Calculated properties

NiMn2Ti3(PO4)6 in R3 | r2SCAN+U | free path beyond which half of the heat is carried at 300 K by the Boltzmann equation in r2SCAN+U 36.1 nm | share of the heat-carrying phonons' scattering that is by four-phonon collisions at 300 K by the Boltzmann equation in r2SCAN+U 16.3 %
CuFeO3 in R-3 | r2SCAN+U | free path beyond which half of the heat is carried at 300 K by the Boltzmann equation in r2SCAN+U 56.5 nm | share of the heat-carrying phonons' scattering that is by four-phonon collisions at 300 K by the Boltzmann equation in r2SCAN+U 3.6 %
La2MnZrO6 in P21/c | r2SCAN+U | free path beyond which half of the heat is carried at 300 K by the Boltzmann equation in r2SCAN+U 33.9 nm | share of the heat-carrying phonons' scattering that is by four-phonon collisions at 300 K by the Boltzmann equation in r2SCAN+U 9.0 %
RaCu(PO4)F in P212121 | r2SCAN+U | free path beyond which half of the heat is carried at 300 K by the Boltzmann equation in r2SCAN+U 33.5 nm | share of the heat-carrying phonons' scattering that is by four-phonon collisions at 300 K by the Boltzmann equation in r2SCAN+U 9.8 %
triclinic NiV2O6 | r2SCAN+U | free path beyond which half of the heat is carried at 300 K by the Boltzmann equation in r2SCAN+U 31.6 nm | share of the heat-carrying phonons' scattering that is by four-phonon collisions at 300 K by the Boltzmann equation in r2SCAN+U 6.0 % | share of the lattice thermal conductivity in r2SCAN+U at 300 K that is left in grains of 50 nm 62.2 %
Ba2NiUO6 in Fm-3m | r2SCAN+U | free path beyond which half of the heat is carried at 300 K by the Boltzmann equation in r2SCAN+U 8.9 nm | share of the heat-carrying phonons' scattering that is by four-phonon collisions at 300 K by the Boltzmann equation in r2SCAN+U 12.0 % | share of the lattice thermal conductivity in r2SCAN+U at 300 K that is left in grains of 50 nm 72.6 %
GeVO(PO4) in P-1 | r2SCAN+U | free path beyond which half of the heat is carried at 300 K by the Boltzmann equation in r2SCAN+U 41.8 nm | share of the heat-carrying phonons' scattering that is by four-phonon collisions at 300 K by the Boltzmann equation in r2SCAN+U 10.6 %
CrVMoO7 in P-1 | r2SCAN+U | free path beyond which half of the heat is carried at 300 K by the Boltzmann equation in r2SCAN+U 5.8 nm | share of the heat-carrying phonons' scattering that is by four-phonon collisions at 300 K by the Boltzmann equation in r2SCAN+U 28.0 %
ZrWO4 in I41/amd | r2SCAN+U | free path beyond which half of the heat is carried at 300 K by the Boltzmann equation in r2SCAN+U 30.1 nm | share of the heat-carrying phonons' scattering that is by four-phonon collisions at 300 K by the Boltzmann equation in r2SCAN+U 3.6 % | rise in the lattice thermal conductivity in r2SCAN+U at 300 K with one isotope of each element 0.49 %
Ca2Mn3O8 in C2/m | r2SCAN+U | free path beyond which half of the heat is carried at 300 K by the Boltzmann equation in r2SCAN+U 65.3 nm | share of the heat-carrying phonons' scattering that is by four-phonon collisions at 300 K by the Boltzmann equation in r2SCAN+U 2.6 %
Mg2MnWO6 in R3 | r2SCAN+U | free path beyond which half of the heat is carried at 300 K by the Boltzmann equation in r2SCAN+U 49.2 nm | share of the heat-carrying phonons' scattering that is by four-phonon collisions at 300 K by the Boltzmann equation in r2SCAN+U 4.8 %
La2MnTiO6 in P21/c | r2SCAN+U | free path beyond which half of the heat is carried at 300 K by the Boltzmann equation in r2SCAN+U 43.0 nm | share of the heat-carrying phonons' scattering that is by four-phonon collisions at 300 K by the Boltzmann equation in r2SCAN+U 6.0 %
K2NiO2 in I4/mmm | r2SCAN+U | free path beyond which half of the heat is carried at 300 K by the Boltzmann equation in r2SCAN+U 12.2 nm | share of the heat-carrying phonons' scattering that is by four-phonon collisions at 300 K by the Boltzmann equation in r2SCAN+U 19.0 % | share of the lattice thermal conductivity in r2SCAN+U at 300 K that is left in grains of 50 nm 70.3 %
tetragonal spinel Mn2TiO4 | r2SCAN+U | free path beyond which half of the heat is carried at 300 K by the Boltzmann equation in r2SCAN+U 92.6 nm | share of the heat-carrying phonons' scattering that is by four-phonon collisions at 300 K by the Boltzmann equation in r2SCAN+U 6.1 %
double perovskite Sr2NiUO6 | r2SCAN+U | free path beyond which half of the heat is carried at 300 K by the Boltzmann equation in r2SCAN+U 27.5 nm | share of the heat-carrying phonons' scattering that is by four-phonon collisions at 300 K by the Boltzmann equation in r2SCAN+U 6.5 %
V4O5(PO4)2 in P1 | r2SCAN+U | free path beyond which half of the heat is carried at 300 K by the Boltzmann equation in r2SCAN+U 31.3 nm | share of the heat-carrying phonons' scattering that is by four-phonon collisions at 300 K by the Boltzmann equation in r2SCAN+U 5.5 % | rise in the lattice thermal conductivity in r2SCAN+U at 300 K with one isotope of each element 0.08 %
La2Ni2O5 in C2/c | r2SCAN+U | free path beyond which half of the heat is carried at 300 K by the Boltzmann equation in r2SCAN+U 20.8 nm | share of the heat-carrying phonons' scattering that is by four-phonon collisions at 300 K by the Boltzmann equation in r2SCAN+U 8.2 %
Gd2MoO6 in C2/c | r2SCAN+U | free path beyond which half of the heat is carried at 300 K by the Boltzmann equation in r2SCAN+U 26.2 nm | share of the heat-carrying phonons' scattering that is by four-phonon collisions at 300 K by the Boltzmann equation in r2SCAN+U 5.0 % | rise in the lattice thermal conductivity in r2SCAN+U at 300 K with one isotope of each element 0.4 %
spinel Ni2GeO4 | r2SCAN+U | free path beyond which half of the heat is carried at 300 K by the Boltzmann equation in r2SCAN+U 183.3 nm | share of the heat-carrying phonons' scattering that is by four-phonon collisions at 300 K by the Boltzmann equation in r2SCAN+U 3.0 % | share of the lattice thermal conductivity in r2SCAN+U at 300 K that is left in grains of 50 nm 31.5 %
MnTiO3-II | r2SCAN+U | free path beyond which half of the heat is carried at 300 K by the Boltzmann equation in r2SCAN+U 39.6 nm | share of the heat-carrying phonons' scattering that is by four-phonon collisions at 300 K by the Boltzmann equation in r2SCAN+U 5.5 % | share of the lattice thermal conductivity in r2SCAN+U at 300 K that is left in grains of 50 nm 57.3 %
Cu6CrO8Cl in Fm-3m | r2SCAN+U | free path beyond which half of the heat is carried at 300 K by the Boltzmann equation in r2SCAN+U 45.0 nm | share of the heat-carrying phonons' scattering that is by four-phonon collisions at 300 K by the Boltzmann equation in r2SCAN+U 11.1 %
Cu3O2(BO3) in P21/c | r2SCAN+U | free path beyond which half of the heat is carried at 300 K by the Boltzmann equation in r2SCAN+U 20.8 nm | share of the heat-carrying phonons' scattering that is by four-phonon collisions at 300 K by the Boltzmann equation in r2SCAN+U 11.1 %
Y2MnFeO6 in P21/c | r2SCAN+U | free path beyond which half of the heat is carried at 300 K by the Boltzmann equation in r2SCAN+U 28.6 nm | share of the heat-carrying phonons' scattering that is by four-phonon collisions at 300 K by the Boltzmann equation in r2SCAN+U 7.0 %
CrMoO4 in C2/m | r2SCAN+U | free path beyond which half of the heat is carried at 300 K by the Boltzmann equation in r2SCAN+U 70.5 nm | share of the heat-carrying phonons' scattering that is by four-phonon collisions at 300 K by the Boltzmann equation in r2SCAN+U 5.7 %
PbMn2O6 in P-31m | r2SCAN+U | free path beyond which half of the heat is carried at 300 K by the Boltzmann equation in r2SCAN+U 108.4 nm | share of the heat-carrying phonons' scattering that is by four-phonon collisions at 300 K by the Boltzmann equation in r2SCAN+U 3.0 %
Ba3Fe2O5 in Immm | r2SCAN+U | free path beyond which half of the heat is carried at 300 K by the Boltzmann equation in r2SCAN+U 21.0 nm | share of the heat-carrying phonons' scattering that is by four-phonon collisions at 300 K by the Boltzmann equation in r2SCAN+U 6.6 %
CrVO4 in C2/m | r2SCAN+U | free path beyond which half of the heat is carried at 300 K by the Boltzmann equation in r2SCAN+U 35.5 nm | share of the heat-carrying phonons' scattering that is by four-phonon collisions at 300 K by the Boltzmann equation in r2SCAN+U 8.2 %
Ca2Co(SO3)3 in P-1 | r2SCAN+U | free path beyond which half of the heat is carried at 300 K by the Boltzmann equation in r2SCAN+U 18.0 nm | share of the heat-carrying phonons' scattering that is by four-phonon collisions at 300 K by the Boltzmann equation in r2SCAN+U 12.3 %
NiTaO3 in P-1 | r2SCAN+U | free path beyond which half of the heat is carried at 300 K by the Boltzmann equation in r2SCAN+U 18.9 nm | share of the heat-carrying phonons' scattering that is by four-phonon collisions at 300 K by the Boltzmann equation in r2SCAN+U 10.0 %
Gd3Cu4P4O2 in I4/mmm | r2SCAN+U | free path beyond which half of the heat is carried at 300 K by the Boltzmann equation in r2SCAN+U 19.0 nm | share of the heat-carrying phonons' scattering that is by four-phonon collisions at 300 K by the Boltzmann equation in r2SCAN+U 17.6 %
Cu3ZnV4O14 in P1 | r2SCAN+U | free path beyond which half of the heat is carried at 300 K by the Boltzmann equation in r2SCAN+U 3.8 nm | share of the heat-carrying phonons' scattering that is by four-phonon collisions at 300 K by the Boltzmann equation in r2SCAN+U 33.0 %
Mg2Ti3O8 in P63mc | r2SCAN+U | free path beyond which half of the heat is carried at 300 K by the Boltzmann equation in r2SCAN+U 14.5 nm | mean lattice thermal conductivity with one isotope of each element at 300 K by the Boltzmann equation in r2SCAN+U 5.04 W/(m K) | share of the heat-carrying phonons' scattering that is by four-phonon collisions at 300 K by the Boltzmann equation in r2SCAN+U 10.2 % | rise in the lattice thermal conductivity in r2SCAN+U at 300 K with one isotope of each element 0.8 %